Calculated properties

Ga₄Al₂Sb₃As₃ (P4̄m2) | PET-OMat-S (machine-learned potential) | elastic constant C44 41.86 GPa | Poisson's ratio (Hill average) 0.240 | Vickers hardness (empirical estimate) 5.015 GPa | longitudinal speed of sound in a polycrystal 4.517 km/s | transverse speed of sound in a polycrystal 2.642 km/s | elastic Debye temperature 291.3 K